## Al$_{2}$Ga$_{3}$P$_{3}$Sb$_{2}$ in Imm2, orthorhombic
BEEF-vdW results
volume: 24.3 Å3/atom

## PbAuAs in R3m, rhombohedral
evGW0@r2SCAN results
computed lowest direct bandgap: 0.788 eV

## CuAgCdSnS4 in I-4
HSE12 results
computed energy gap: 1.59 eV

## GeHf$_{3}$O$_{8}$ in P2/m, monoclinic
PET-OMAD-S (machine-learned potential) results
lowest ω$_{opt}$(Γ) (< 0 if imaginary): 81.80 1/cm

## PtRuAl2 in Fm-3m
rVV10 results
E$_{form}$: -0.85 eV/atom

## ScYGe$_{2}$ in Pm, monoclinic
hybrid DFT (HSE06) results
volume: 20.9 Å3/atom

## SrN3Br in P21/m
BEEF-vdW results
E$_{form}$: -0.84 eV/atom

## ZnBaO$_{2}$ in P3$_{1}$21, trigonal
DFT-PBEsol results
lowest ω$_{opt}$(Γ) (< 0 if imaginary): 69.27 1/cm
average κ$_{L}$ at 300 K: 2.482 W m⁻¹ K⁻¹
κ$_{L}$ perpendicular to c at 300 K: 2.374 W m⁻¹ K⁻¹
c-axis lattice thermal conductivity at 300 K: 2.697 W m⁻¹ K⁻¹
orientation-averaged phonon thermal conductivity at 300 K for isotopically pure material: 2.489 W m⁻¹ K⁻¹

## CdRh$_{3}$ in P6$_{3}$/mmc, hexagonal
DFT (r2SCAN) results
volume: 15.0 Å3/atom

## Pb$_{5}$C$_{4}$Ge in I-4m2, tetragonal
DFT-PBEsol results
remark: without LO-TO splitting
highest phonon wavenumber at q = 0 (without LO–TO splitting): 509 1/cm

## In$_{2}$ScYN$_{4}$ in P2/m, monoclinic, +2.4% biaxial strain in the (001) plane, other dimensions held
DFT (r2SCAN) results
computed lowest direct bandgap: 2.127 eV

## InSc$_{2}$LuN$_{4}$ in Pmmm, orthorhombic
DFT (r2SCAN) results
E$_{form}$: -1.56 eV/atom

## Zn$_{3}$CdS$_{3}$Te in P3m1, trigonal
DFT-PBEsol results
volume: 22.7 Å3/atom

## SrRuIrO6 in P312
PBEsol+SOC results
magnetic moment per atom: 0.11 μ_B/atom

## Mn$_{2}$ZrAs$_{2}$ in I4/mmm, tetragonal
PBEsol+DMFT results
maximum long-time d-shell magnetic moment in the paramagnetic phase: 2.871 μB
instantaneous d-shell moment (maximum over sites): 3.204 μB

## NiRuMo$_{6}$ in Pm-3, cubic
rev-vdW-DF2 results
computed energy gap: 0.00 eV

## Al$_{2}$CaTe$_{4}$ in Cccm, orthorhombic
DFT (LDA) results
m$_{h}$* (harmonic average over directions): 0.431 m0

## CuNaS in P-6m2, hexagonal
DFT (r2SCAN) results
volume: 17.9 Å3/atom

## CoRuW$_{6}$ in Pm-3, cubic
PET-OMat-S (machine-learned potential) results
G$_{VRH}$: 116.3 GPa
E$_{VRH}$: 305.1 GPa
C11: 524.6 GPa
C12: 142.9 GPa
C44: 82.48 GPa
ν$_{VRH}$: 0.312

## Mg2NbO3 in Immm, on the lattice of Mg2VO3
optB88-vdW results
N(E) within ~0.4 eV of E$_{F}$: 0.337 states/eV per atom

## PtSn$_{2}$S$_{6}$ in P-3m1, trigonal, on the lattice of Sn2PtSe6
rVV10 results
computed lowest direct bandgap: 0.712 eV

## AlTe in P6$_{3}$/mmc, hexagonal
DFT (LDA) results
volume: 23.9 Å3/atom

## Pb$_{2}$In$_{7}$ in P-31m, trigonal
HSE12s+SOC results
volume: 27.8 Å3/atom

## Au$_{3}$Ca$_{2}$Si in R-3m, rhombohedral, on the lattice of Ca2Pd3Si
hybrid DFT (HSE06) results
computed energy gap: 0.00 eV

## Pb2Mg2S3Se in Pmm2
PET-MAD-S 1.6 (machine-learned potential) results
volume: 29.5 Å3/atom

## AlBP$_{2}$ in R3m, rhombohedral
DFT (r2SCAN) results
unit-cell edge length a: 3.525 angstrom
lattice parameter c: 17.83 angstrom
density: 2.589 g/cc
average nearest-neighbor distance: 2.083 angstrom
d$_{min}$(B–first shell): 1.972 angstrom
largest B–ligand distance in the first coordination shell: 2.127 angstrom

## Hg$_{2}$PbMgS$_{4}$ in Cm, monoclinic
DFT-PBEsol results
lowest ω$_{opt}$(Γ) (< 0 if imaginary): 18.44 1/cm

## Na$_{3}$TeF in Pm-3m, cubic
r2SCAN+D4 results
remark: without LO-TO splitting
highest phonon wavenumber at q = 0 (without LO–TO splitting): 248 1/cm

## HfThF8 in I-4m2
hybrid DFT (HSE06) results
E$_{form}$: -4.07 eV/atom

## AuBaGe$_{3}$ in I4mm, tetragonal
hybrid DFT (HSE06) results
volume: 22.6 Å3/atom

## Nb2Ti2CN in Pm
DFT-PBEsol results
remark: doubtful: it relaxed to a cell whose proportions differ from the given one's by over 8%; without LO-TO splitting
highest phonon wavenumber at q = 0 (without LO–TO splitting): 677 1/cm

## MoW$_{2}$Nb$_{2}$Ta in Amm2, orthorhombic
DFT-PBEsol results
lowest ω$_{opt}$(Γ) (< 0 if imaginary): 117.1 1/cm
EPC constant λ: 0.289
conduction-electron mean free path at 300 K: 13.69 nm